[PBE] Na₄MgTe₂Cl₂ in I4/mmm: length of lattice vector a = 5.891 Å, unit-cell edge length c = 13.70 Å, density = 3.091 g cm⁻³, mean NN distance = 2.796 Å, shortest Cl–neighbor distance in the first coordination shell = 2.595 Å, distance from Cl to its farthest first-shell neighbor = 2.988 Å